Simulation summary

wurtzite cadmium monosulfide, neutral sulfur-site vacancy, 36 atoms per supercell by PBE+D3(BJ) => theoretical widest gap near the Fermi level 1.754 eV, theoretical gap between filled and empty levels 1.754 eV; vs experimental value: undoped CdS (greenockite, P63mc): band gap = 2.4 eV
CaMn₂Sb₂ (space group P3̄m1), tin-for-antimony substitution, site fraction 1/12 by PBE => theoretical gap between filled and empty levels 0.000 eV
InGaSc₆N₈ (space group Fmm2) by LDA (remark: doubtful: it includes the strain energy of another functional's geometry) => energy of mixing from GaSc3N4 and InSc3N4 in the Pmm2 structure -3.302 meV/atom
SnGe (space group Pmna) by PBEsol => formation energy 0.05 eV/atom
Si7C (space group P-43m) by PBEsol => density of states within about 0.4 eV of the Fermi level 0.104 states/eV per atom, energy of mixing from C and Si in the Fd-3m structure 171.7 meV/atom
Si₅C (space group C2/m), neutral silicon-site vacancy (site 4 of 5), 24 atoms per supercell by RPBE => density of states within about 0.4 eV of the Fermi level 0.182 states/eV per atom
Ga₃Al₂PSb₂As₂ (space group Cm) by PBEsol => volume 24.8 Å³/atom
D0c Pt₃Al, neutral platinum-site vacancy (site 1 of 2), Pt-rich limit, 32-atom supercell by LDA (remark: doubtful: it includes the strain energy of another functional's geometry) => formation energy 2.37 eV
B20 MnSi (space group P213), (001) surface, 8.9 Å film by AM05 => density of states within about 0.2 eV of the Fermi level 0.601 states/eV per atom, spin polarisation near the Fermi level -33.81 %, largest spin moment on one atom 2.844 μB
Co₄HfZrSi₄(010) (space group C2/m), 3.7 Å thick by r2SCAN => theoretical band gap 0.00 eV
MnZnSe₂ (space group P3m1) by PBE => net magnetic moment 1.25 μB/atom
HfZr (space group R3̄m) by PET-OMAD-S (machine-learned potential) => lowest optical phonon at the zone centre (negative if imaginary) 49.26 cm⁻¹
TaNbC₂ (space group P6̄m2) by PBEsol => density of states within about 0.4 eV of the Fermi level 0.741 states/eV per atom
MoW₂Fe₃Ge₂ (space group Pmmm) by rSCAN (remark: doubtful: it includes the strain energy of another functional's geometry) => formation energy 0.17 eV/atom
m-hafnium(IV) oxide(010), 10.3 Å thick by SCAN (remark: doubtful: it includes the strain energy of another functional's geometry) => surface energy 2.87 J/m2
SiGe (space group P-3m1), neutral Si-on-Ge antisite, 36-atom cell, Si-rich by r2SCAN (remark: doubtful: it includes the strain energy of another functional's geometry) => formation energy 0.11 eV